Calculated properties

When InAlP2 (space group P3m1) (P3m1 order with 33% unlike pairs) is calculated with PBEsol, the ρ is 3.708 g/cm³, the average nearest-neighbor distance is 2.418 Å, the a is 4.009 Å and the c-axis length is 19.66 Å.
When O4TiZr (space group P-3m1) is calculated with PBE+D3(BJ), the ρ is 4.354 g/cm³, the average nearest-neighbor distance is 2.053 Å, the a is 3.140 Å, the c-axis length is 9.070 Å and the average distance from the O site to its 3 nearest neighbors is 2.053 Å. Experimentally, O4TiZr (orthorhombic, Pbcn) has a density of 5.15 g/cm³ (theoretical density from unit cell).
We ran rev-vdW-DF2 on CdO4Sn3 (space group P3m1) and found that its ρ is 5.979 g/cm³, its average nearest-neighbor distance is 2.195 Å, its a is 3.825 Å, its c-axis length is 23.35 Å and its average distance from the Cd site to its 2 nearest neighbors is 2.209 Å.
We ran r2SCAN on AlAs4B3 (space group P-43m) and found that its ρ is 4.658 g/cm³, its average nearest-neighbor distance is 2.163 Å, its a is 5.040 Å and its average distance from the As site to its 4 nearest neighbors is 2.185 Å.
We ran PBE on AlInP2Ti4 (space group P-6m2) and found that its ρ is 4.660 g/cm³, its average nearest-neighbor distance is 2.523 Å, its a is 3.389 Å, its c-axis length is 14.16 Å and its average distance from the P site to its 6 nearest neighbors is 2.393 Å.
We ran PBEsol on Cu4LiY (space group F-43m) (uniaxially strained by -2.25% along [110]) and found that its ρ is 6.649 g/cm³, its average nearest-neighbor distance is 2.590 Å, its shortest Cu nearest-neighbour distance is 2.413 Å, its maximum first-shell Cu–neighbour separation r_max is 2.553 Å and its average transverse strain is 0.819 %.
When MoTi (space group R-3m) is calculated with LDA, the ρ is 7.824 g/cm³, the average nearest-neighbor distance is 2.625 Å, the a is 2.982 Å, the c-axis length is 11.89 Å and the d_min(Mo–any atom) is 2.625 Å.
We ran PBE on ZnSnSi2O7 (space group C2) and found that its ρ is 4.547 g/cm³, its average nearest-neighbor distance is 1.712 Å, its a is 6.636 Å, its cell parameter along the b axis is 8.434 Å, its c-axis length is 4.749 Å and its angle β between the conventional lattice vectors a and c is 104.5 deg.
When CdSe2Zn (space group R3m) is calculated with PBE, the ρ is 5.247 g/cm³, the average nearest-neighbor distance is 2.533 Å, the a is 4.208 Å, the c-axis length is 20.79 Å and the average distance from the Se site to its 4 nearest neighbors is 2.587 Å.
When Ag2GaLi4Zn (space group R3m) is calculated with PBEsol, the ρ is 5.310 g/cm³, the average nearest-neighbor distance is 2.662 Å, the a is 4.373 Å, the c-axis length is 21.44 Å and the average distance from the Ga site to its 8 nearest neighbors is 2.676 Å.
We ran PBE on CuLaO6SrTe (space group F-43m) and found that its ρ is 6.420 g/cm³, its average nearest-neighbor distance is 2.166 Å, its a is 8.100 Å and its average distance from the Cu site to its 6 nearest neighbors is 2.070 Å.
We ran LDA on L10-ordered FePd and found that its ρ is 10.57 g/cm³, its average nearest-neighbor distance is 2.618 Å, its a is 2.631 Å, its c-axis length is 3.683 Å and its average distance from the Pd site to its 14 nearest neighbors is 2.774 Å. Experimentally, it has a = 2.73, c = 3.73 Å (L1_0, small primitive tetragonal cell).
We ran PBE on Si (space group Ia-3) (+3% biaxial strain in the (001) plane) and found that its ρ is 2.416 g/cm³, its average nearest-neighbor distance is 2.353 Å, its shortest Si nearest-neighbour distance is 2.353 Å, its maximum first-shell Si–neighbour separation r_max is 2.453 Å and its perpendicular strain ε⊥ along the (001) normal is -1.402 %. As measured, Si (Si-III (gamma), cubic, Ia-3) has a density of 2.559 g/cm³ (metastable, after pressure release).
We ran PBE on SiCO4 (space group P4/nbm) and found that its ρ is 4.153 g/cm³, its average nearest-neighbor distance is 1.526 Å, its a is 4.631 Å, its c-axis length is 3.881 Å and its average distance from the Si site to its 8 nearest neighbors is 1.999 Å.
When PbCl2 (space group P63mc) is calculated with rev-vdW-DF2, the ρ is 5.026 g/cm³, the average nearest-neighbor distance is 2.923 Å, the a is 4.396 Å and the average distance from the Cl site to its 3 nearest neighbors is 2.926 Å. As measured, PbCl2 (Pnma) has a density of 5.85 g/cm³ (specific gravity).
We ran PBEsol on O5TiW (space group Amm2) and found that its ρ is 5.715 g/cm³, its average nearest-neighbor distance is 1.884 Å, its a is 3.761 Å, its cell parameter along the b axis is 3.801 Å, its c-axis length is 12.67 Å and its average distance from the Ti site to its 5 nearest neighbors is 1.933 Å.
When LaSi2TaO8 (space group I-4m2) is calculated with PBE, the ρ is 5.776 g/cm³, the average nearest-neighbor distance is 1.755 Å, the a is 6.932 Å, the c-axis length is 6.031 Å and the average distance from the La site to its 8 nearest neighbors is 2.405 Å.
When Ag3Co2PdSn2 (space group Pm) is calculated with PBE, the ρ is 9.675 g/cm³, the average nearest-neighbor distance is 2.682 Å, the a is 4.829 Å, the cell parameter along the b axis is 4.647 Å, the c-axis length is 6.006 Å and the angle β between the conventional lattice vectors a and c is 90.22 deg.
We ran PBE on BiLuSbY (space group R3m) and found that its ρ is 8.251 g/cm³, its average nearest-neighbor distance is 3.081 Å, its a is 4.389 Å, its c-axis length is 21.52 Å and its average distance from the Sb site to its 6 nearest neighbors is 3.078 Å.
We ran PBE on SrCaNb2O6 (space group P4/mmm) and found that its ρ is 5.153 g/cm³, its average nearest-neighbor distance is 2.181 Å, its a is 4.041 Å, its c-axis length is 8.081 Å and its average distance from the Nb site to its 6 nearest neighbors is 2.020 Å.
When O6Sn5Zn (space group Cm) is calculated with PBEsol, the ρ is 5.723 g/cm³, the average nearest-neighbor distance is 2.082 Å, the a is 13.85 Å, the cell parameter along the b axis is 3.296 Å, the c-axis length is 11.02 Å and the angle β between the conventional lattice vectors a and c is 119.4 deg.
When AlAsGaN (space group Pc) is calculated with PBE, the ρ is 4.296 g/cm³, the average nearest-neighbor distance is 2.045 Å, the a is 5.958 Å, the cell parameter along the b axis is 7.595 Å, the c-axis length is 6.348 Å and the angle β between the conventional lattice vectors a and c is 92.52 deg.
We ran r2SCAN on Co2FeSi6 (space group P-3m1) and found that its ρ is 5.021 g/cm³, its average nearest-neighbor distance is 2.300 Å, its a is 3.760 Å, its c-axis length is 9.242 Å and its average distance from the Fe site to its 8 nearest neighbors is 2.309 Å.
When Y (space group Im-3m) (at 6 GPa) is calculated with PBEsol, the ρ is 5.339 g/cm³, the average nearest-neighbor distance is 3.300 Å and the d_min(Y–any atom) is 3.300 Å. When Y (α, hcp, P63/mmc) at ambient pressure is measured, the density is 4.469 g/cm³.